Simulation summary

| formula | symmetry | method | lowest optical phonon at the zone centre (negative if imaginary) [cm⁻¹] |
|---|---|---|---|
| rhombohedral TaAu₂Se | R3̄m | hybrid DFT (HSE06) | -28.12 |